{"formula": "MoSi₂(112) surface reaction Si₂H₆* → SiH₃SiH₂* + H* (tetragonal structure, Si-terminated slab, 16.9 at./nm² of preadsorbed Si)", "case": "1.24 nm² surface supercell", "xc": "optB88-vdW//rev-vdW-DF2", "remark": "the same calculation in rev-vdW-DF2 missed its lab check on clean surfaces' barriers; the surface itself rearranges; the layer rearranges into a lower form than its reference; the layer has a lower arrangement that the search missed; counts from the reactant's rearranged layer", "activation barrier relative to the adsorbed reactant [eV]": 0.35, "reverse barrier height, Eb,rev, from products at infinite separation on the surface [eV]": 1.67}